At the r²SCAN level, layered hexagonal (held flat) ZnO with Ge on 4.17% of the cation sites and compensating vacancies on 4.17% of the cation sites (stress-free, one quasi-random Zn44Ge2O48 cell) (remark: not checked against measurements) shows a lattice constant a of 3.415 Å and a lattice constant c of 4.458 Å. According to r²SCAN, Au (Fm3̄m) (under [100] uniaxial tensile stress) (remark: past the first instability in r2SCAN) has a transverse strain (perpendicular to the load and to [010], at 7.5% tensile strain) of -3.0 %. At the LC-ωPBE-D3(BJ)/SMD//B3LYP-D4 level, Al-N bond breaking by H2O in the water-solvated Al(OH)₂(H₂O)-NHAl(OH)₂(H₂O) cluster model of AlN (microsolvated by 3 additional waters, hydrolysis in pure water) (remark: this method missed its lab check; the metal has fewer neighbors than in many solids, so may react far more easily than its film; the metal may hold too few waters; ωB97M-V's barriers on metals are below measured ones; forms with a further bridge, which can be much lower, were left out) shows a Gibbs energy barrier at 25 °C (largest rise from the reactants or any minimum reached first) of 59.1 kJ/mol and a log10 of the Eyring rate per bond in s⁻¹ (25 °C, in pure water) of 2.4. According to r²SCAN, an O atom (bonded to 4 Zn; 3.35 Å from the defect) at interstitial H (charge +1; as a hydroxyl; nearest metals Ga at 2.4 Å, Ga at 2.5 Å, Zn at 2.6 Å, Zn at 2.7 Å and Ga at 2.9 Å) in In-Ga-Zn oxide (amorphous, 1:3:6 metal atomic ratio) (remark: such values missed their lab check; a learned potential made the glass) has a quadrupole coupling C_Q of ¹⁷O of 1.62 MHz and a field-gradient asymmetry η of 0.89. At the HISS level, an O dangling bond (backed by two Al) with Cl in place of the O near the interface of amorphous Al2O3 on monolayer WSe2 (1.3 Å into the amorphous Al2O3 from interface 1) (remark: one site in one model; the defect moves or rebonds away from this site; includes a wider rearrangement of the stack; not checked against measurements) shows a passivation reaction energy (negative if exothermic) exchanging atoms with Cl2 molecules and O2 molecules (Fermi level at mid-gap of monolayer WSe2) of 1.80 eV. At the r²SCAN+rVV10 level, the reaction Si-O-H* + Ti(OMe)4 → Si-O-Ti(OMe)3* + MeOH (next cycle's ligand exchange; following O-H* + SiCl4 → O-SiCl3* + HCl and then O-SiCl3* + H2O → O-SiCl2(OH)* + HCl and then O-SiCl2(OH)* + H2O → O-SiCl(OH)2* + HCl and then O-SiCl(OH)2* + H2O → O-Si(OH)3* + HCl; the grafted Si is bonded to one O of the surface) on OH-terminated α-cristobalite SiO₂(101) with 4.9 OH nm⁻² as single silanols (computational cell spanning 1.63 nm^2) (remark: not checked against measurements) shows an adsorption energy before reaction (negative if bound) of -1.27 eV, a reaction energy (from the separated reactants to the separated products) of -0.60 eV, a reaction energy (from the separated reactants to the separated products, at the best site found) of -0.87 eV, a reaction energy (from the separated reactants to the adsorbed products, before desorption) of -1.40 eV and a desorption energy of the gaseous product of 0.80 eV. At the rev-vdW-DF2 level, the reaction Ir(hfac)(CO)2* → Ir(CO)2* + hfac* on Ir(211) precovered with 7.7 NH per nm² (1.82 nm² cell, hfac: hexafluoroacetylacetonate) (remark: the barrier may be far too high, as the path may not begin at the reactant's lowest pose; DFT didn't follow the whole path) shows a Ir-O distance in the transition state (breaking bond) of 2.51 Å, a magnitude of the transition state's imaginary frequency (rigid slab) of 68 cm-1, a net Bader charge on the adsorbate in the transition state of -0.54 e and a zero-point correction to the forward barrier of -0.03 eV. According to RPBE//rev-vdW-DF2, the reaction Ru(CH3)Cp(CO)2* + O* → Ru(CH2)Cp(CO)2* + OH* on Ru(0001) precovered with 10.1 O per nm² (periodic surface cell of 1.59 square nanometres) (remark: the barrier may be too high, as the path starts above the reactants' lowest state) has an activation barrier from the separately adsorbed reactants of 0.60 eV. According to PBE0-D3(BJ)//ωB97X-D3(BJ), the gas-phase ligand exchange AlH(CH3)2 + SiCl(CH3)3 → AlH(CH3)Cl + Si(CH3)4 (remark: not checked against measurements) has an activation enthalpy at 298 K (from separated reactants, singlet path) of 76.7 kJ/mol. According to PBEsol on HSE06 geometries, the complex formed by O-site N and In-site Mo (NO–MoIn) in c-In₂O₃ (charge +1, spin 1/2, on the In site with 6 O at a mean 2.19 Å, about C1 symmetry, nucleus: Mo with 1 N at 1.76 Å and 5 O at 1.99 to 2.21 Å, part of the defect and with the most spin) (remark: transition-metal guests' couplings missed their lab check; not a gapped ground state in this method; the orbital term is left out, and may be large) has an isotropic ⁹⁵Mo hyperfine coupling a of 42.3 MHz and an axial ⁹⁵Mo hyperfine coupling b (A∥ = a + 2b) of 23.0 MHz. According to HSE06, As-site Pb (PbAs) in alpha-As₂Se₃ (4e Wyckoff site, 3 Se neighbours, mean distance 2.43 Å) (remark: spin-orbit coupling matters here, and is left out; not checked against measurements) has a transition level above valence band (+1/-1) of 0.55 eV and a transition level below conduction band (+1/-1) of 1.48 eV. At the r²SCAN on HSE06 geometries level, La on Zr's site next to a vacancy of O in monoclinic ZrO2 (P21/c) (charge +2, spin 1/2, on the O site with 3 Zr at a mean 2.09 Å, about C1 symmetry, nucleus: O with 3 Zr at 2.04 to 2.16 Å, 2.77 Å from the atom with the most spin) (remark: in a test radical the isotropic part was over 25% off the all-electron value) shows an isotropic ¹⁷O hyperfine coupling a of -9.38 MHz and an axial ¹⁷O hyperfine coupling b (A∥ = a + 2b) of -8.90 MHz. According to r²SCAN+rVV10, the reaction Y-O + HBr → Y-Br + H-O of one molecule with one Y-O bond in amorphous Y2O3 (at one 2.45 Å bond picked as typical, with the attacked Y bonded to 7 O, and the leaving O to 4 Y at angles of 88°, 91° and 141° to the bond, in the product) (remark: a learned potential made the glass; other bonds change too; the molecule falls apart with no barrier; the attacked bond doesn't fully break) has a Bader charge of the attacked Y of 2.18 e, a Bader charge of the leaving O of -1.40 e, a Bader charge of the molecule's Br of -0.76 e and a Bader charge of the transferred H of 0.58 e. According to ωB97X-D3(BJ), the product complex of the gas-phase ligand exchange Mo(CH3)F5 + Al(CH3)3 → Mo(CH3)2F4 + Al(CH3)2F (singlet) has a Al-F distance (bond that the reaction forms) of 1.81 Å and a Al-F Mayer bond order (bond that the reaction forms) of 0.55. At the PBEsol level, the band of the bend of GeH bonded to three Ge (2 modes per cell) at the reacting site after the step AsH3(g) → AsH2* + H* (at the two atoms of one dimer (bare Ge and bare Ge)) on pristine Ge(001)(2×1) (slab model with a cell area of 2.6 nm²) (remark: the product may have lower forms) shows a harmonic wavenumber (intensity-weighted mean) of 523 cm-1. According to harmonic transition-state theory on rev-vdW-DF2, the reaction acac* → CH3C(CH)O* + CH3CO* on Cu(111) (acac: acetylacetonate) (remark: this method missed its lab check on barriers) has a log10 of the forward rate constant in s⁻¹ (200 °C) of -0.8. At the r²SCAN level, the (V_O + F) complex near the interface of a HfO₂/SiO₂ stack on a Si(001) substrate (depth 0.1 Å into a-SiO₂ above interface 1, the upper Si(001) face) (remark: one site in one model; not checked against measurements) shows a binding energy (positive if bound) relative to interstitial F 6.5 Å into the Si (Fermi level at the VBM of Si) of 1.39 eV, a binding energy (positive if bound) relative to interstitial F 6.5 Å into the Si (Fermi level at mid-gap of Si) of 1.39 eV and a binding energy (positive if bound) relative to interstitial F 6.5 Å into the Si (Fermi level at the CBM of Si) of 1.42 eV. At the rev-vdW-DF2 level, the reaction Ti(CH3)2Cp2* → Ti(CH3)2(Cp)* + (Cp)* on N/Ti-terminated TiN(100) (remark: this method missed its lab check; DFT didn't follow the whole path) shows an activation barrier from the adsorbed reactant of 1.24 eV and an energy of the transition state relative to the gas-phase reactant of 0.37 eV. At the r²SCAN level, an unsupported 0.7-nm-thick nanosheet with (001) faces, made of Pt₂Si (I4/mmm) (5 atomic layers, symmetric Si termination) shows a relaxed interlayer spacing (layers 1 and 2 from the top) of 1.406 Å, a relaxed interlayer spacing (layers 2 and 3 from the top) of 1.534 Å and a relaxed interlayer spacing (layers 3 and 4 from the top) of 1.534 Å. At the PBEsol at r²SCAN's lattice level, the complex formed by Al-site Y and O-site C (YAl–CO) in alpha-Al₂O₃ (defect charge +3, C1 point symmetry) shows a mean distance from C to 2 O neighbours (for the defect's C) of 1.415 Å. According to r²SCAN+rVV10, the etch reaction PdCl2(s) + H(Me2amd)(g) → PdCl(Me2amd)(g) + HCl(g) (Me2amd = N,N'-dimethylacetamidinate) of periodic bulk crystal of PdCl₂ (Pnnm) has an overall reaction energy per atom removed of 2.33 eV. According to HSE06 on r²SCAN geometries, an O atom (bonded to 2 In and 1 Zn; 2.80 Å from the defect) at interstitial H (charge -1; as H on metal; nearest metals In at 1.8 Å, Zn at 2.2 Å, In at 2.8 Å, In at 3.2 Å and In at 3.2 Å) in In-Ga-Zn oxide (amorphous, 10:1:1 metal atomic ratio) (remark: such values missed their lab check; a learned potential made the glass; usually not the lowest form at this charge; includes a lasting rearrangement of the glass) has a quadrupole coupling C_Q of ¹⁷O of 5.24 MHz. At the PBEsol ΔSCF on r²SCAN+rVV10 geometries level, a surface Ni atom (bonded to 6 Si, and to Ti of the adsorbate; 1.5 Å below the adsorbate-free surface's top heavy atom; one of 2 alike) beside intact adsorbed TiI4 on bare NiSi(010), in the setting Pnma, whose b is the shortest axis (coverage 0.89 per nm²) (remark: its lab check passed, but had no case like this; the thin slab distorts; the surface is metastable, as it has a lower form; partly dissociated, with a bond stretched by over 18%; its calibration, in a metal, may not carry over; at best metastable, as a reacted form is lower) shows a core-level Ni 2p3/2 binding energy (from the Fermi level, calibrated to one measured line) of 853.26 eV. According to LAK on r²SCAN geometries, an O atom (bonded to 1 In and 2 Zn; 3.06 Å from the defect) at an O vacancy holding one H (charge +1; as H on metal; the missing O was bonded to 2 In, 1 Ga and 1 Zn; nearest metals In at 2.0 Å, Zn at 2.1 Å, In at 2.4 Å, Ga at 3.0 Å and Ga at 3.3 Å) in amorphous In-Ga-Zn oxide (In:Ga:Zn = 1:3:2) (remark: such values missed their lab check; a learned potential made the glass) has a quadrupole coupling C_Q of ¹⁷O of 5.47 MHz.